Compound, System, Functional, Remark, Result
amorphous indium gallium oxide with an atomic In:Ga ratio of 3:1, "In atom (bonded to 6 O; 3.94 Å from the defect) at interstitial H (charge -1; as a hydroxyl; nearest metals In at 2.3 Å, In at 2.4 Å, In at 2.7 Å, In at 2.9 Å and In at 2.9 Å)", HSE06 on r2SCAN geometries, "such values missed their lab check, which had only other elements; a learned potential made the glass; metals trap two of the electrons, and in HSE06 such forms are almost never as stable as charge +1", ¹¹⁵In nuclear quadrupole coupling constant (C_Q) -307 MHz
amorphous indium zinc oxide with an atomic In:Zn ratio of 2:1, "In atom (bonded to 5 O; 3.91 Å from the defect) at interstitial H (charge -1; as H on metal; nearest metals Zn at 1.7 Å, In at 2.1 Å, In at 3.0 Å, Zn at 3.3 Å and In at 3.9 Å)", HSE06 on r2SCAN geometries, "such values missed their lab check, which had only other elements; a learned potential made the glass; usually not the lowest form at this charge", ¹¹⁵In nuclear quadrupole coupling constant (C_Q) -184 MHz
amorphous In-Ga oxide (In:Ga = 2:1), "In atom (bonded to 5 O at 2.04 to 2.21 Å), defect-free, quenched sample 6", HSE06 on r2SCAN geometries, "such values missed their lab check, which had only other elements; a learned potential made the glass", ¹¹⁵In nuclear quadrupole coupling constant (C_Q) 246 MHz
amorphous InGaZnO_x (In/Ga/Zn molar ratio 4/1/1), "In atom (bonded to 5 O; 3.95 Å from the defect) at an O vacancy holding two H (charge +2; as one H on metal and a hydroxyl; the missing O was bonded to 3 In; nearest metals In at 2.1 Å, In at 2.1 Å, In at 2.2 Å, In at 3.0 Å and In at 3.5 Å)", DFT-r2SCAN, "such values missed their lab check, which had only other elements; a learned potential made the glass; the structure isn't a minimum in HSE06; the sign means little, as η is near 1", ¹¹⁵In nuclear quadrupole coupling constant (C_Q) 174 MHz; quadrupole asymmetry parameter η 0.96